We ran harmonic transition-state theory on RPBE//rev-vdW-DF2 on the reaction cyclo[CH2CH2CH2CH2CH2]* → cyclo[CH2CH2CH2CH2CH]* + H* on Al/Co-terminated CoAl(110) and found that its log10 of the backward rate constant in s⁻¹ (300 °C, per site at unit coverages) is 8.9 and its log10 of the reaction probability per collision from the gas (300 °C) is -13.0.
We ran transition-state theory on HSE06-D3(BJ)//r2SCAN+rVV10 on the reaction O-H* + Hf(MeCp)2Me2 → O-Hf(MeCp)2Me* + CH4 (Hf(MeCp)2Me2 = dimethylbis(methylcyclopentadienyl)hafnium) on amorphous Al2O3 surface bearing 7.2 OH groups per nm² (A = 2.22 nm², P = 10 Pa) (remark: r2SCAN+rVV10 missed its lab check on sticking probabilities; one patch of a glass that a learned potential made; the slab has a lower form) and found that its log10 of the reverse rate constant in s⁻¹ (250 °C) is -9.2 and its log10 of the reaction probability per collision (250 °C) is -0.1.
We ran scalar-relativistic LDA on an isolated Cr⁰–Pd⁰ atom pair (lowest state found, impact parameter b = 0, vs. E_cm) (remark: not checked against measurements) and found that its distance of closest approach (at 1 eV) is 1.688 Å, its distance of closest approach (at 3 eV) is 1.613 Å, its distance of closest approach (at 10 eV) is 1.460 Å, its distance of closest approach (at 30 eV) is 1.259 Å, its distance of closest approach (at 100 eV) is 1.022 Å and its distance of closest approach (at 300 eV) is 0.806 Å.
We ran rev-vdW-DF2//PBE0-D3(BJ) on the gas-phase reaction Si(CH3)3(OH) → Si(CH3)2(O) + CH4 (remark: the same calculation in ωB97M-V missed its lab check on main-group barriers) and found that its activation enthalpy at 298 K (one step) is 230.9 kJ/mol.
When the surface reaction CH2N_ads → CH2_ads + N_ads on single-crystal Ru(10-15) is calculated with optB88-vdW//rev-vdW-DF2 (remark: the same calculation in rev-vdW-DF2 missed its lab check), the activation barrier from the adsorbed reactant is 0.89 eV.
We ran optB88-vdW//rev-vdW-DF2 on Ti(C2H4)Br3/γ-TiAl(110) (Al-terminated) (remark: the same calculation in rev-vdW-DF2 missed its lab check) and found that its formation energy (against Ti(s), HBr(g), CH4(g) and H2(g)) is -4.25 eV.
We ran DD-PBE0 on HSE06 geometries on interstitial Li in alpha-quartz SiO2 (P3221) (charge 0, spin 1/2, about C1 symmetry, nucleus: O with 2 Si at 1.60 to 1.61 Å, 3.46 Å from the atom with the most spin) (remark: this charge is never the stable one; its structure isn't quite that of the measured centre) and found that its isotropic ¹⁷O hyperfine coupling a is -17.6 MHz, its axial ¹⁷O hyperfine coupling b (A∥ = a + 2b) is -1.44 MHz, its quadrupole coupling eQVzz/h of ¹⁷O is -5.61 MHz and its net spin on the atom (in its Voronoi cell) is 0.036 electrons.
When the gas-phase ion-pair formation e⁻ + Si(OH)(OEt) → Si(OEt)⁺ + OH⁻ + e⁻ is calculated with B2GP-PLYP-D3(BJ)//ωB97X-D3(BJ) (remark: not checked against measurements), the thermochemical threshold energy at 0 K is 9.56 eV.
We ran PBEsol ΔSCF on r2SCAN+rVV10 geometries on a Hf atom (in C9H24HfN3; bonded to 3 N, and to 2 O of the surface) of the adsorbed product of the step Hf(NEtMe)4 → Hf(NEtMe)3* + NEtMe* on adsorbate-free wurtzite-type ZnO(10-10) (adsorbed at a surface density of 0.75 × 10¹⁴ per cm²) (remark: its lab check passed, but had no case like this; its calibration, in a metal, may not carry over; the product may have lower forms; less sure for a transition metal in a compound) and found that its core-level Hf 4f7/2 binding energy (from the vacuum level of the adsorbate-free surface, calibrated to one measured line) is 20.85 eV.
When Zr on In's site in ZnInGaO4 (R3m) (ordered model, charge +1, no free-carrier scattering, 1e20 defects/cm³, averaged over directions) is calculated with HSE06 (partly with r2SCAN force constants) + T-matrix and Boltzmann transport (remark: the same calculation in r2SCAN missed its lab check on dopants that give free carriers; the defect's scattering is probably a little low; the change in the bonds probably reaches beyond the atoms calculated; the real, disordered material conducts heat much less well; probably a little high, from the phonon mesh), the reduction of the lattice thermal conductivity at 300 K is 7.4 % and the added thermal resistivity at 300 K is 3.1 m K/kW.
When one H2 molecule in glassy TiO2 (most stable site in a single supercell, center 2.57 Å from the nearest unperturbed host atom, shortest guest–host distance d(H–O) = 2.33 Å, static) is calculated with r2SCAN+rVV10 (remark: a learned potential made the glass), the Bader charge of the molecule is 0.00 e, the bond length in the molecule is 0.745 Å, the largest displacement of an atom of the glass is 0.11 Å and the strain energy of the glass is 0.02 eV.
When the aqueous cleavage of the Ge-Si bond of GeH(SiH3)2-SiH3 (a cluster model of SiGe) by HF (3 further explicit waters, etchant at 1 mol/L, direct path with no adduct) is calculated with LC-ωPBE-D3(BJ)/SMD//B3LYP-D4 (remark: this method missed its lab check; the change with temperature is unreliable; ωB97M-V's barriers for Ge and SiGe are far above those from measured etch rates), the log10 of the Eyring rate per bond in s⁻¹ (80 °C, 1 mol/L of etchant) is -17.4.
We ran ωB97M-V//ωB97X-D3(BJ) on the reactant complex of the gas-phase oxidative addition Ir(C2H4)Cp + CH3CH2I → Ir(C2H4)(C2H5)CpI (2S+1 = 1) (remark: not checked against measurements) and found that its enthalpy at 298 K relative to the separated reactants is -103.7 kJ/mol.
We ran scalar-relativistic MP2 on an isolated V⁰–Ir⁰ atom pair (lowest state found, impact parameter b = 0, vs. E_cm) (remark: not checked against measurements; lacks spin-orbit coupling, which matters here) and found that its distance of closest approach (at 100 eV) is 1.047 Å.
When the surface reaction BHN(C(CH3)(NCH3))(CH3)(ads) → BN(C(CH3)(NCH3))(CH3)(ads) + H(ads) on Ni(111) is calculated with optB88-vdW//rev-vdW-DF2 (remark: the same calculation in rev-vdW-DF2 missed its lab check), the activation barrier from the adsorbed reactant is 0.10 eV.
When the gas-phase ligand exchange MoO2Br2 + SiH2Cl2 → MoH(O)2Br + SiHBrCl2 is calculated with transition-state theory with Eckart tunneling on PBE0-D3(BJ)//ωB97X-D3(BJ) (remark: not checked against measurements), the log10 of the rate constant in cm³ molecule⁻¹ s⁻¹ (100 °C, high-pressure limit) is -28.6, the log10 of the rate constant in cm³ molecule⁻¹ s⁻¹ (200 °C, high-pressure limit) is -25.8, the log10 of the rate constant in cm³ molecule⁻¹ s⁻¹ (300 °C, high-pressure limit) is -23.9 and the log10 of the rate constant in cm³ molecule⁻¹ s⁻¹ (400 °C, high-pressure limit) is -22.6.
When an unsupported 8-cation-layer Hf0.5Zr0.5O2 (-101) slab cleaved from the monoclinic P21/c phase (alternate-plane Hf/Zr ordering, 1 O_ads (peroxo) per 35 Å² on each side) is calculated with HSE06 on r2SCAN+rVV10 geometries (remark: this method missed its lab check; the k-mesh can miss a band edge), the ionisation energy (from the bulk band edge, face with the higher vacuum level) is 9.09 eV and the ionisation energy (from the bulk band edge, face with the lower vacuum level) is 7.83 eV.
When rutile-structured TiO2 with 1 magnesium substituted for titanium and 1 missing oxygen atom per 8 formula units (coherent (110) epitaxy on IrO2, most stable of the configurations tested, Cm) is calculated with DD-PBE0 on r2SCAN+rVV10 geometries (remark: not checked against measurements; for one orientation of the dopants), the calculated band gap is 3.68 eV.
We ran r2SCAN ΔSCF on r2SCAN+rVV10 geometries on a Cl atom (in Cl3W; bonded to W) of reacted WCl5 (split into Cl3W (on W) and 2 × Cl (on W)) on bare W(110) (coverage 0.88 per nm²) (remark: its lab check passed, but had no case like this; other products may be lower) and found that its core-level Cl 2p3/2 binding energy (from the Fermi level, calibrated to one measured line) is 197.82 eV.
We ran ωB97X-D3(BJ) on gaseous TaF3Cl2 (name: dichlorotrifluorotantalum) and found that its Hirshfeld charge on the Ta atom is 0.83 e, its least positive Hirshfeld charge on one F atom is -0.22 e, its most positive Hirshfeld charge on one F atom is -0.19 e and its Hirshfeld charge on each Cl atom is -0.10 e.
When Ca-substituted polar orthorhombic ZrO2 with Ca on 9.38% of cation sites and 4.69% of the O sites vacant to compensate it (zero stress, single Zr29Ca3O61 SQS, single domain, axis 1 ∥ long axis, axis 3 ∥ P (fluorite reference)) is calculated with LDA (remark: not checked against measurements; the polar phase is strongly distorted; functionals disagree widely), the piezoelectric constant d33,f of a clamped film (along c) is -2.71 pm/V.
We ran r2SCAN-D4/SMD//B3LYP-D4 with 12 explicit outer waters on the reaction [Bi(H2O)8]³⁺ + C2H4NO2⁻ ⇌ [Bi(C2H5NO2)(OH)(H2O)3]²⁺ + 4 H2O in aqueous solution (ligand, in any protonation state: glycinate) (remark: the same calculation in ωB97M-V/SMD missed its lab check; the method's mean absolute error on like measurements is 1.9 log units) and found that its log10 of the binding constant at 25 °C is 9.4.
When the breakup of surface-bound CHCHCCHCHC into surface-bound CCHCHCCHC and H fragments on (021)-oriented, Si-terminated C49 TiSi2 (crystal axes chosen so that a < c < b) is calculated with harmonic transition-state theory on RPBE//rev-vdW-DF2 (remark: the surface itself rearranges), the log10 of the forward rate constant in s⁻¹ (200 °C) is 7.2, the log10 of the forward rate constant in s⁻¹ (300 °C) is 8.4 and the log10 of the forward rate constant in s⁻¹ (400 °C) is 9.2.
When the band of the Si-H stretch of SiH2 bonded to two Ge (4 modes per cell) at the reacting site before the step H* + H* → H2(g) (with both atoms from the first of two neighbouring top atoms that aren't dimerised (SiH-H and SiH-H); each site atom also has an outer H) on H-covered Ge(001)-2×1, with its top layer of Si (in-plane cell area of 2.6 nm²) is calculated with GGA-PBEsol (remark: not checked against measurements; rough, from few k-points), the infrared intensity (per cell, summed over both in-plane directions) is 410 km/mol.
We ran r2SCAN+rVV10 on a parallel bilayer of CdI2-type ZnCl2 on H-MoTe2 in AbA CaB stacking (stacking listed bottom to top, anions in uppercase, layers strained to a common in-plane lattice constant) (remark: not checked against measurements) and found that its valence band maximum relative to the vacuum above (at K) is -4.924 eV, its share of the valence band maximum on layer 1 from the bottom is 100 %, its share of the valence band maximum on layer 2 from the bottom is 0.00 %, its conduction band minimum relative to the vacuum above (at K) is -3.732 eV, its share of the conduction band minimum on layer 1 from the bottom is 100 % and its share of the conduction band minimum on layer 2 from the bottom is 0.00 %.
We ran LC-ωPBE-D3(BJ)/SMD//B3LYP-D4 on Ge–H oxidation in Ge(SiH3)2F–H (SiGe cluster model) by H2O2(aq) (concerted oxidation pathway, an alternative to the lowest one located, 3 additional explicit waters, etchant concentration 1 mol/L) (remark: this method missed its lab check; ωB97M-V's barriers for Ge and SiGe are far above those from measured etch rates) and found that its Gibbs energy barrier at 25 °C (largest rise from the reactants or any minimum reached first) is 188.7 kJ/mol.
When C-adatom-covered β-Mo2N(001) (Mo/N-terminated) (in-plane cell area 1.08 nm²) is calculated with optB88-vdW//rev-vdW-DF2 (remark: not checked against measurements; the surface itself rearranges; may be far too high, as forms that rebuild the surface were set aside), the mean formation energy per adsorbate (8.3 per nm², against CH4(g) and H2(g)) is 1.26 eV, the mean formation energy per adsorbate (9.3 per nm², against CH4(g) and H2(g)) is 1.36 eV and the mean formation energy per adsorbate (11.1 per nm², against CH4(g) and H2(g)) is 1.78 eV.
We ran HSE06 ΔSCF on r2SCAN+rVV10 geometries on an O atom (bonded to H and C) of gaseous phenol (isolated molecule) and found that its core-level O 1s binding energy (from the vacuum level, calibrated to one measured line) is 539.32 eV and its core-level O 1s binding-energy shift (relative to O bonded to 2 H in gaseous H2O) is -0.58 eV.
When a free-standing HfO2 slab (parent phase: tetragonal P42/nmc, orientation: (110), cation layers: 6) (Miller indices refer to a 3.6 × 3.6 × 5.2 Å cell, 1 O per 26 Å² cell on each surface replaced by 2 F each) is calculated with HSE06 on r2SCAN+rVV10 geometries (remark: not checked against measurements; it may have no barrier to the lower form; only metastable), the surface energy (mean of both faces, relative to the crystal and free HF and H2O at 0 K) is 0.32 J/m², the energy relative to the bulk monoclinic (P21/c) phase and free HF and H2O at 0 K is 240.8 meV per cation and the magnitude of the difference between its faces' vacuum levels is 0.14 eV.
When wurtzite GaN doped with Be on 18.8% of cation sites and charge-compensated by vacancies on 6.25% of the N sites (no applied stress, one SQS realization with cell contents Ga39Be9N45) is calculated with GGA-PBEsol (remark: not checked against measurements), the longitudinal sound speed along c at open circuit is 7.88 km/s.
When an O atom (bonded to 4 In; 2.84 Å from the defect) at interstitial H (charge -1; as H on metal; nearest metals In at 1.8 Å, In at 2.0 Å, In at 2.2 Å, In at 3.0 Å and In at 3.4 Å) in non-crystalline In2O3 is calculated with LAK on r2SCAN geometries (remark: such values missed their lab check; a learned potential made the glass; usually not the lowest form at this charge; includes a lasting rearrangement of the glass), the quadrupole coupling C_Q of ¹⁷O is 2.92 MHz.
We ran DLPNO-CCSD(T)/CBS//B3LYP-D4 plus ωB97M-V/SMD solvation on the cleavage of the Si–H bond in SiH(SiH3)2-H (Si cluster model) by aqueous OH⁻ (1 M etchant, 2 more waters treated explicitly, associative channel) (remark: this method missed its lab check; rough, as its top isn't a saddle) and found that its Gibbs energy barrier at 25 °C (largest rise from the reactants or any minimum reached first) is 73.8 kJ/mol and its log10 of the Eyring rate per bond in s⁻¹ (25 °C, 1 mol/L of etchant) is -0.1.